crystal, space group, system, experiment, theory, remark, calculated energy gap [eV]
KTlI2, R-3m, -, -, HSE06, -, 3.8
AlGa4CuTe8, P-42m, -, -, evGW0@r²SCAN, doubtful, 0.8
SbIn3S4Te2, Cm, +0.8% [001] uniaxial strain, -, HSE06, -, 2.3
ordered MoS0.5Se1.5, Pmn2_1, -, -, rev-vdW-DF2, -, 0.8
Fe7InN2, Fm-3m, -, -, r2SCAN, -, 0.0
stannite Cu2HgGeS4, I-42m, -1% biaxial strain in the (100) plane, "unstrained Cu2HgGeS4 (high-temperature orthorhombic, Pmn21): band gap = 1.6 eV", HSE06, -, 1.2
Mg3Sr2BaO6, C2, shear strain of +1.5% between the [100] and [010] directions, -, vdW-DF2, -, 3.2
Li4Y4Se3STe4, Pm, -, -, DD-PBE0, -, 2.7
Co4TiZr3Ge4, Pm, +1.6% [100] uniaxial strain, -, LDA, -, 0.0
Pt5Pd2Zn, I4/mmm, "+2.4% biaxial strain in the (100) plane, other dimensions held", -, r2SCAN, -, 0.0
Au2BaSi, R3m, -, -, HISS, -, 0.0
Ta4V2C3N3, P3m1, -, -, LDA, -, 0.0
SnSiO4, P312, -, -, HSE06, -, 3.8
SnHgAg2STe3, Cm, +1.6% (010) biaxial strain, -, GW (G0W0 from r²SCAN), -, 0.3
C8H6S2, P21/c, +3.6% shear strain between [001] and [010], -, HSE06+D3(BJ), -, 3.4
AlCoGe, P4/nmm, -, -, r2SCAN, -, 0.0